an O vacancy holding one H in amorphous In-W oxide (In:W = 14:1), 10 sampled sites that can trap electrons, Fermi level at the conduction band minimum by r2SCAN (remark: a learned potential made the glass; not checked against measurements; single trapped electrons weren't searched, and may be lower in hybrids) → percentage of sites with q = +1 as the lowest-energy charge state 100 %